crystal; space group; functional; remark; energy of mixing from Mg2PbP2 and Mg2SnP2 in the P-4m2 structure [meV/atom]
Mg4SnPbP4; I-42m; MACE-MPA-0 (machine-learned potential); doubtful: the cell and its end members may not have kept one structure; 2.907